Calculated properties

Within DFT (r2SCAN), a complex of Al on a lattice site and As on a lattice site in carbon (Fd-3m) (q = +2) (remark: such values missed their lab check; one k-point can split like atoms by about 0.3 eV) is found to have an initial-state C 1s binding-energy shift from the perfect crystal (mean over 2 atoms 4.0 Å from the defect's centre) of 1.60 eV.
A complex of antisite C on the Si sublattice and antisite C on the Si sublattice in 4H-carborundum (P6$_3$mc) (4H structure, charge state +2, at the silicon site coordinated by 4 carbon atoms at 1.88 to 1.89 Å) was studied in DFT (r2SCAN) (remark: such values missed their lab check), where its initial-state C 1s binding-energy shift from the perfect crystal (one atom 1.5 Å from the defect's centre) equals 3.34 eV, its initial-state C 1s binding-energy shift from the perfect crystal (mean over 2 atoms 1.7 Å from the defect's centre) equals 4.53 eV, its initial-state C 1s binding-energy shift from the perfect crystal (one atom 2.1 Å from the defect's centre, the lower in value of 2 sorts there) equals 1.95 eV, its initial-state C 1s binding-energy shift from the perfect crystal (one atom 2.1 Å from the defect's centre, the higher in value of 2 sorts there) equals 2.03 eV, its initial-state C 1s binding-energy shift from the perfect crystal (one atom 2.4 Å from the defect's centre, the lower in value of 2 sorts there) equals 1.60 eV and its initial-state C 1s binding-energy shift from the perfect crystal (one atom 2.4 Å from the defect's centre, the higher in value of 2 sorts there) equals 1.70 eV.